At the DFT-r2SCAN level, Ge2O6Sn (C222, no. 21) (remark: doubtful) shows a reciprocal of the direction-averaged inverse hole effective mass of 3.664 m0.

At the DFT-PBE level, a two-dimensional crystal of SSe5Sn3 shows a calculated electronic band gap of 0.89 eV.

At the HSE06@PBE level, As2O7W (P2_1/c, no. 14) (+0.8% biaxial strain parallel to (010)) shows a calculated electronic band gap of 4.09 eV.

According to DFT-PBEsol, VPtNi (C2/c) (+2.4% biaxial strain in the (001) plane) has a length of lattice vector a of 4.617 angstrom, a b lattice parameter of 8.069 angstrom, a c lattice constant of 4.505 angstrom, a density of 12.91 g cm⁻³, a mean nearest-neighbour distance of 2.587 angstrom and a distance from platinum to the closest atom in its first coordination shell of 2.585 angstrom.

According to DFT (LDA), MoO3 (Pna2_1, no. 33) (strained +1.5% in shear between [001] and [010]) has a calculated electronic band gap of 1.53 eV. As measured, unstrained MoO3 (Pnma) has a band gap of 2.9 eV (direct).

According to PW91, D023 Al3Zr (I4/mmm, no. 139) has an electronic DOS in a window of about ±0.2 eV centered on the Fermi energy of 0.267 states/eV per atom.

According to PET-OMat-S+D3(BJ) (machine-learned potential), NNa2O6Sb (R32, no. 155) (remark: without LO-TO splitting) has a highest optical phonon frequency at Γ of 1331 cm⁻¹.

At the PBE+U level, O8SrV4 (C2/m, no. 12) shows a maximum atom-resolved spin moment of 1.860 μ_B.

According to DFT (LDA), HfSi4Ti2W (Pm, no. 6) (remark: doubtful: it includes the strain energy of another functional's geometry) has a ΔEf of -0.66 eV/atom.

According to PET-OMat-S (machine-learned potential), AlFe6N2P (I-42m, no. 121) has a second-order elastic constant C44 of 60.72 GPa.

At the SevenNet-l3i5 (machine-learned potential) level, SiSn (Cm, no. 8) shows a volume per atom of 27.2 A^3/atom.

According to HSE06@PBE, AlGaN2 (P3m1, no. 156) ([1-100] axis strained uniaxially by -0.5%) has a calculated electronic band gap of 4.21 eV.

At the TPSS level, CGeSi2 (Pmn2_1, no. 31) shows an electronic DOS in a window of about ±0.2 eV centered on the Fermi energy of 0.126 states/eV per atom.

At the PET-MAD-S 1.6 (machine-learned potential) level, AlGa3N2P2 (Cm, no. 8) shows a volume per atom of 15.3 A^3/atom.

According to DFT-PBEsol, GeIn2O7Si (Cm, no. 8) (constrained to the Y2SiGeO7 lattice) has an electron effective mass m* of 0.26 m0.

At the DFT-PBE level, Al4BN6Y (P3m1, no. 156) shows a volume per atom of 11.0 A^3/atom.

According to DFT (LDA), Sn4Hf3GeN8 (Pm) has a volume per atom of 15.5 A^3/atom.

At the PET-OMat-S (machine-learned potential) level, SiTiV (R3m, no. 160) (remark: without LO-TO splitting) shows a highest optical phonon frequency at Γ of 478 cm⁻¹.

At the rSCAN level, a sheet of HfPtS4 (+1.5% biaxial strain in its plane) shows a calculated minimum direct energy gap of 1.428 eV.

According to DFT (LDA), a sheet of VTe2 (+3% biaxial strain in its plane) has a total magnetic moment per atom of 0.11 μ_B/atom.

According to DFT-HSE06, Hf2GeSiSe2 (P-4m2) has a calculated electronic band gap of 0.00 eV.

According to DFT-r2SCAN, N2TiV (Pmm2, no. 25) (+1% biaxial strain parallel to (010)) has a length of lattice vector a of 2.689 angstrom, a b lattice parameter of 2.801 angstrom, a c lattice constant of 4.926 angstrom, a density of 5.675 g cm⁻³, a mean nearest-neighbour distance of 2.095 angstrom and a distance from vanadium to the closest atom in its first coordination shell of 2.078 angstrom.

According to rSCAN, B2Fe3Ni (Cmcm, no. 63) has a total magnetic moment per atom of 1.20 μ_B/atom.

According to DFT-PBEsol, HfN4Zr3 (Cmmm, no. 65) (strained +1.12% in shear between [100] and [001]) has an electronic DOS in a window of about ±0.2 eV centered on the Fermi energy of 0.331 states/eV per atom, a strain energy of 1.105 meV/atom and a τ of 2.720 GPa.